In3GaAl2P6 (Pm), neutral P vacancy (site 6 of 6), 24-atom cell, from the pure elements by LDA (remark: doubtful: it includes the strain energy of another functional's geometry) => defect formation enthalpy ΔHf 3.63 eV
trigonal Ti₃Co₂Ga₃ (P31m), neutral gallium vacancy, relative to the pure elements, supercell of 24 atoms by LDA (remark: doubtful: it includes the strain energy of another functional's geometry) => defect formation enthalpy ΔHf 2.84 eV
monoclinic Ga₆Al₂P₃As₅ (Pm), neutral arsenic vacancy (site 2 of 5), relative to the pure elements, supercell of 32 atoms by r²SCAN+D3(BJ) => defect formation enthalpy ΔHf 4.07 eV
AgAuCl₄, neutral chlorine antisite on the gold site in a sheet, relative to the pure elements, supercell of 36 atoms by r²SCAN+D3(BJ)-ATM (remark: doubtful: it includes the strain energy of another functional's geometry) => defect formation enthalpy ΔHf 2.57 eV
PdSeO₃, neutral palladium vacancy in a sheet, relative to the pure elements, supercell of 40 atoms by AM05 (remark: doubtful: it includes the strain energy of another functional's geometry) => defect formation enthalpy ΔHf 1.68 eV
CaCo2SiGe (I4mm), neutral Ge vacancy, 25-atom cell, from the pure elements by HSE06 (remark: doubtful: it includes the strain energy of another functional's geometry) => defect formation enthalpy ΔHf 3.74 eV
tetragonal AgHg₂InSe₄ (I-42m), neutral interstitial hydrogen atom, relative to the pure elements, supercell of 32 atoms by PET-OMat-S (machine-learned potential) => defect formation enthalpy ΔHf 0.60 eV
triclinic ordered Sn₀.₆Ge₀.₄Se₂ (P-1), neutral interstitial tin, relative to the pure elements, supercell of 30 atoms by r²SCAN+D3(BJ) => defect formation enthalpy ΔHf -0.19 eV
InSb2O4Br (P4/mmm), neutral Br vacancy, 32-atom cell, from the pure elements by PBEsol+D3(BJ) (remark: doubtful: it includes the strain energy of another functional's geometry) => defect formation enthalpy ΔHf 3.41 eV
tetragonal Cs₂PdCuCl₆ (I4/mmm), neutral interstitial cesium, relative to the pure elements, supercell of 30 atoms by PBEsol => defect formation enthalpy ΔHf 1.04 eV
monoclinic Ga₈P₃As₄Sb (Pm), neutral gallium vacancy (site 3 of 8), relative to the pure elements, supercell of 32 atoms by PBEsol+D3(BJ) (remark: doubtful: it includes the strain energy of another functional's geometry) => defect formation enthalpy ΔHf 2.80 eV
monoclinic Mg₂Ir₃Zn₆ (C2/m), neutral iridium vacancy (next to 2 Mg and 10 Zn), relative to the pure elements, supercell of 33 atoms by r²SCAN => defect formation enthalpy ΔHf 1.31 eV
MgPt3 (I4/mmm), neutral Mg vacancy, 32-atom cell, Mg-rich by SevenNet-0 (machine-learned potential) => defect formation enthalpy ΔHf 3.22 eV
monoclinic TiGe₃O₈ (P2/m), neutral titanium vacancy, relative to the pure elements, supercell of 48 atoms by r²SCAN => defect formation enthalpy ΔHf 16.05 eV
PtCu5 (Cm), neutral Cu vacancy (site 3 of 5), 36-atom cell, Cu-rich by PBEsol => defect formation enthalpy ΔHf 1.25 eV
Mg4IrCu3 (P4/mmm), neutral Cu vacancy (site 1 of 3), 32-atom cell, from the pure elements by r²SCAN-L (remark: doubtful: it includes the strain energy of another functional's geometry) => defect formation enthalpy ΔHf 0.37 eV
tetragonal Cs₂NiCl₅ (I4mm), neutral chlorine vacancy (site 1 of 2), relative to the pure elements, supercell of 32 atoms by SevenNet-l3i5 (machine-learned potential) => defect formation enthalpy ΔHf -0.08 eV
hexagonal TaW₄MoN₆ (P-6m2), neutral interstitial carbon atom, relative to the pure elements, supercell of 48 atoms by HSE06 (remark: doubtful: it includes the strain energy of another functional's geometry) => defect formation enthalpy ΔHf 1.00 eV
cubic ScPdZn₄ (F-43m), neutral zinc vacancy, relative to the pure elements, supercell of 24 atoms by r²SCAN => defect formation enthalpy ΔHf 0.04 eV
orthorhombic TiPt₂Ga (Pmmn), neutral gallium antisite on the titanium site, relative to the pure elements, supercell of 32 atoms by r²SCAN+SOC (remark: doubtful: it includes the strain energy of another functional's geometry) => defect formation enthalpy ΔHf 1.79 eV
CaAg2TeSe4 (Imma), neutral Te-on-Ca antisite, 32-atom cell, from the pure elements by r²SCAN+D3(BJ)-ATM (remark: doubtful: it includes the strain energy of another functional's geometry) => defect formation enthalpy ΔHf 4.37 eV
cubic Ti₃Te (Pm-3n), neutral tellurium vacancy, Ti-rich limit, 32-atom supercell by HSE06 (remark: doubtful: it includes the strain energy of another functional's geometry) => defect formation enthalpy ΔHf 3.11 eV
NaIrS2 (P-3m1), neutral Li interstitial, 36-atom cell, from the pure elements by PBEsol => defect formation enthalpy ΔHf 0.67 eV
hexagonal Y₄SnC₂Bi (P-6m2), neutral yttrium vacancy (site 2 of 2), relative to the pure elements, supercell of 32 atoms by HSE06 (remark: doubtful: it includes the strain energy of another functional's geometry) => defect formation enthalpy ΔHf 5.44 eV